First-principles data

The initial uptake of tetrakis(tert-butoxo)hafnium after the inhibitor pyridine (100 Pa; a full layer wherever it stays) on clean Cu(111) vs. a-Si₃N₄, σ(NH₂) = 4.3 nm⁻², σ(NH) = 4.3 nm⁻² (10 Pa precursor partial pressure) was studied in transition-state theory on optB88-vdW//r²SCAN+rVV10 (no better than guessing on published processes) (remark: r2SCAN+rVV10 missed its lab check on sticking probabilities; first steps on ideal surfaces, not a film's selectivity; one patch of a glass that a learned potential made; the slab has a lower form; this approach missed its lab check on selectivity; uptake on Cu(111) is rough), where its base-10 logarithm of the uptake rate on Cu(111) relative to Si₃N₄ at 150 °C equals -0.5.